{"formula": "ScAgGa", "sg": "P-6m2, No. 187", "case": "neutral Sc vacancy defect, relative to the pure elements, supercell of 36 atoms", "xc": "r2SCAN-L", "remark": "doubtful: it includes the strain energy of another functional's geometry", "ΔEf [eV]": 2.10}
{"formula": "Na2CdSnS4", "sg": "I-4, No. 82", "case": "Li replacing Na (site 2 of 2), substituted fraction x = 1/8", "xc": "HSE06 hybrid DFT", "substitutional energy [eV]": 0.06}
{"formula": "KAsS3", "sg": "P21, No. 4", "case": "neutral K vacancy defect, relative to the pure elements, supercell of 30 atoms", "xc": "r2SCAN+D3(BJ)-ATM", "ΔEf [eV]": 4.02}
{"formula": "Sc7WSi16", "sg": "Cc, No. 9", "case": "large pair separation", "xc": "r2SCAN+SOC", "remark": "doubtful: it includes the strain energy of another functional's geometry", "pair association energy (negative favors association) [eV]": 0.037}
{"formula": "InAl2As3", "sg": "Cc, No. 9", "case": "Pb replacing Al (site 1 of 2), substituted fraction x = 1/12", "xc": "r2SCAN+rVV10", "remark": "doubtful: it includes the strain energy of another functional's geometry", "substitutional energy [eV]": 2.13}
{"formula": "Sc2Pt4AlSi", "sg": "Amm2", "case": "(010) surface, 5.3 Å film", "xc": "r2SCAN meta-GGA", "average nearest-neighbor distance [Å]": 2.533, "distance between the top and bottom atomic planes of the slab [Å]": 3.944, "smallest interatomic separation [Å]": 2.411}
{"formula": "Ca3Ir2B(100) surface", "sg": "C2/c, No. 15", "case": "thickness t = 9.0 Å", "xc": "MACE-MPA-0 (machine-learned potential)", "surface energy per unit area [J/m²]": 0.91}
{"formula": "In2Ga2N3As(11-20) surface", "sg": "R3m, No. 160", "case": "thickness t = 3.5 Å", "xc": "HSE06 hybrid DFT", "theoretical energy band gap [eV]": 2.61}